DFT results

According to PBEsol, the (0001) surface of dhcp Co (space group P63/mmc) (13.9 Å film) has a mean NN distance of 2.429 angstrom, a slab thickness d between the centres of the outermost atoms of 11.94 angstrom and a shortest nearest-neighbor distance of 2.415 angstrom.
At the PBEsol level, NbTiO4 (010) (space group Cmmm) (10.1 Å thick film) shows a mean NN distance of 1.928 angstrom, a slab thickness d between the centres of the outermost atoms of 9.333 angstrom and a shortest nearest-neighbor distance of 1.817 angstrom.